Computed values

Formula & System & Theory & Remark & Quadrupole coupling C_Q of ²H [MHz] & Field-gradient asymmetry η \\
\hline
non-crystalline InGaZnO$_4$ & H atom (of a hydroxyl; nearest O at 0.975 and 1.92 Å; its O has Ga at 1.92 Å (which has 4 O), Zn at 2.16 Å (5 O)) at interstitial H (charge +1; as a hydroxyl; nearest metals Ga at 2.3 Å, Zn at 2.4 Å, Zn at 2.6 Å, In at 2.8 Å and In at 2.8 Å) & HSE06 on r2SCAN geometries & such values missed their lab check, which had only other elements; a learned potential made the glass; includes a lasting rearrangement of the glass & 0.268 & 0.01 \\